Simulation summary

U2Pt2In intermetallic (space group P4/mbm), cadmium incorporated on the indium sublattice (Cd(In)), 16.7% Cd by HSE06 hybrid DFT (remark: not the ground state) => density of electronic states g(E) within roughly 0.4 eV on either side of the Fermi level 0.542 states/eV per atom, spin polarization near the Fermi level 3.33 %, total spin magnetic moment of the cell 27.06 Bohr magnetons, maximum local spin moment 1.980 Bohr magnetons
ScHf2Pt2 intermetallic (space group P4/mbm), neutral hafnium-on-scandium antisite defect (Hf(Sc)), 30-atom cell by HSE06 hybrid DFT => density of electronic states g(E) within roughly 0.4 eV on either side of the Fermi level 0.667 states/eV per atom
NbCr4Ga (space group F-43m), neutral Cr-on-Ga antisite, 24-atom cell by HSE06 hybrid DFT => density of electronic states g(E) within roughly 0.4 eV on either side of the Fermi level 0.469 states/eV per atom, spin polarization near the Fermi level 15.82 %, total spin magnetic moment of the cell 3.041 Bohr magnetons, maximum local spin moment 3.344 Bohr magnetons
vanadium aluminum germanide (V6AlGe) (space group Pm-3), neutral vanadium-on-germanium antisite defect, 32-atom cell by DFT (PBEsol) => density of electronic states g(E) within roughly 0.4 eV on either side of the Fermi level 1.304 states/eV per atom, total spin magnetic moment of the cell 0.000 Bohr magnetons, maximum local spin moment 0.000 Bohr magnetons
copper nickel aluminum telluride (CuNi2AlTe4) (space group I-4) by DFT (PBEsol) => density of electronic states g(E) within roughly 0.4 eV on either side of the Fermi level 0.715 states/eV per atom, mixing enthalpy with respect to I-42m Cu3AlTe4 and I-42m Ni3AlTe4 4.860 meV atom⁻¹
HfPdCu intermetallic (space group P4/nmm) by DFT (PBEsol) => density of electronic states g(E) within roughly 0.4 eV on either side of the Fermi level 0.343 states/eV per atom
iron aluminum silicide (Fe4Al3Si) (space group P4/mmm), lead incorporated on the aluminum sublattice (Pb(Al)) (14-fold site), 1 in 12 by optB86b-vdW => density of electronic states g(E) within roughly 0.4 eV on either side of the Fermi level 0.986 states/eV per atom, spin polarization near the Fermi level -32.98 %, total spin magnetic moment of the cell 5.128 Bohr magnetons, maximum local spin moment 0.579 Bohr magnetons
lanthanum tin selenide (LaSnSe) (space group I4/mmm) by r2SCAN+SOC => density of electronic states g(E) within roughly 0.4 eV on either side of the Fermi level 0.438 states/eV per atom